At the r²SCAN molecular dynamics level, the recoil ejection of WF from the surface of initially bare W(110), then modified (added F: 7.1 per nm²) (kick along the outward normal to the group WF as a whole with ligands that it shared with its neighbours, which has 10 W-W, 1 W-F and 1 F-W bonds to the surface and whose W lies 1.55 Å below the highest atom, 0.85 nm² cell at 0 K) (remark: not checked against measurements) shows an outward kinetic energy left to the WF once it has escaped (estimated after a recoil of 11.99 eV) of 0.07 eV, an outward kinetic energy left to the WF once it has escaped (estimated after a recoil of 12.9 eV) of 0.99 eV and an outward kinetic energy left to the WF once it has escaped (estimated after a recoil of 14 eV) of 1.88 eV.